Calculated properties

Compound	Symmetry	Theory	Remark	Total energy with respect to the I4/mmm-ordered phase [meV atom⁻¹]
NaAcPb2S4	Cccm	HSE	-	24.07
Ti6CuRhPt4	Cmmm	HSE	doubtful: it includes the strain energy of another functional's geometry	-8.562
Ta2NbW5	Fmm2	rev-vdW-DF2	doubtful: it includes the strain energy of another functional's geometry	6.306
tetragonal Zr₄PtIn₂Ga	P4mm	PET-MAD-S 1.6 (machine-learned potential)	-	-13.23